Calculated properties

vdW-DF run on MgLi2 intermetallic (No. 227) finished: average DOS within approximately ±0.2 eV of the Fermi level = 0.528 states/eV per atom
SevenNet-0 (machine-learned potential) run on CsLiSO (No. 156) finished: formation enthalpy = -0.91 eV per atom